Simulation summary

r2SCAN+D3(BJ)-ATM run on Zr5Ge4 (P63/mcm, #193) finished: density of electronic states g(E) within roughly 0.4 eV on either side of the Fermi level = 0.479 states/eV per atom
TM run on Ta8Cr (I4/mmm, #139), neutral Ta-site vacancy (8-fold site), 27 atoms/cell finished: density of electronic states g(E) within roughly 0.4 eV on either side of the Fermi level = 1.234 states/eV per atom
r2SCAN meta-GGA run on Nb2Mo3Se10 (Cm, #8) finished: density of electronic states g(E) within roughly 0.4 eV on either side of the Fermi level = 0.280 states/eV per atom
optPBE-vdW run on Hf4Pd2AgAu5 (I4mm, #107) finished: density of electronic states g(E) within roughly 0.4 eV on either side of the Fermi level = 0.362 states/eV per atom, alloy formation enthalpy from the P4mm parent compounds Hf2PdAu3 and Hf2PdAg3 = -7.135 meV/atom